Calculated properties

1. La₂Ir₂Al₃ [C2/m]: PBEsol density of states within about 0.4 eV of the Fermi energy 0.593 states/eV per atom, Hill shear modulus 45.72 GPa, VRH Young's modulus 119.9 GPa, ν_VRH 0.311, longitudinal sound velocity vl (polycrystalline) 4.386 km/s, transverse elastic wave velocity in the polycrystal 2.297 km/s
2. ZrCuGe [I4/mmm]: HISS B0 140 GPa
3. CsRbBr₂F₂ [Cmcm]: PBEsol B0 20 GPa
4. Zr₅MoRh₄ [P4/mmm], (110) facet, 7.0 Å film: r2SCAN surface formation energy 1.8 J m⁻²
5. L12 Pd3Sn [Pm-3m], (311) surface, 6.0 Å film: PBEsol WF 4.6 eV
6. Ti₄Ru₅Ga [P4/mmm], (110) facet, 8.6 Å film: PBEsol surface formation energy 2.7 J m⁻²
7. AgIBr₂ [C2/m], Zn-on-Ag substitution, 1 in 8: r2SCAN lattice parameter a 7.439 Å, lattice parameter b 4.212 Å, lattice parameter c 8.077 Å, mean dopant-site bond length (CN = 6) 2.698 Å, ΔV_atom/V_atom -0.877 %
8. Hf₄ZrSe₁₀ [C2/m], sheet, 2 layers: r2SCAN+D3(BJ) cleavage energy 0.4 J m⁻²
9. HfNbTi₃C₅ [I4mm], (110) facet, 6.6 Å film: r2SCAN density of states within about 0.2 eV of the Fermi energy 0.169 states/eV per atom
10. Sc2CuGa2 [P4/mbm], neutral Ga-on-Sc antisite, 30-atom cell: PBEsol density of states within about 0.4 eV of the Fermi energy 0.623 states/eV per atom
11. K3HSe2O8 [C2/m]: vdW-DF-cx enthalpy of formation -1.3 eV atom⁻¹
12. Bi₅SbSe₂Te₇ [Cm], sheet, 1 layer: rVV10 cleavage energy 0.4 J m⁻²
13. Cu₄O₃ [I4₁/amd], P-on-O substitution (site 1 of 2), 1 in 12: PBEsol+DMFT largest local d moment surviving at long times in the paramagnet 0.771 μB, maximum equal-time d-shell moment 0.946 μB
14. CdZn₂S₃ [R3m], Ga-on-Zn substitution (site 1 of 2), 1 in 8: HSE06 (remark: doubtful: it includes the strain energy of another functional's geometry) substitution energy 1.7 eV
15. AlAsO4 [Cmmm]: PBEsol B0 221 GPa; vs lab value: AlAsO4 (trigonal, P3121): bulk modulus = 36 GPa
16. SrB₂MnO₆ [R3̄], N-on-O substitution, 1 in 24: r2SCAN substitution energy 4.6 eV